DFT results

When a vacant O site near the interface of orthorhombic-phase Hf0.5Zr0.5O2(100) on amorphous SiO2 (1.9 Å into the amorphous SiO2 from interface 1, at a site bonded to 2 Si) is calculated with HSE06 hybrid DFT (remark: one site in one model; the defect moves or rebonds away from this site; a nearby site is lower; a lower state of another sort isn't counted; not converged with the cell's size; this method missed its lab check), the E_t − E_V (+2/0, o-Hf0.5Zr0.5O2) is 2.43 eV, the transition level below conduction band of orthorhombic Hf0.5Zr0.5O2 (+2/0) is 3.13 eV, the defect level (+2/0) above E_V of a-SiO2 is 2.95 eV and the E_CBM(a-SiO2) − ε(+2/0) is 4.52 eV.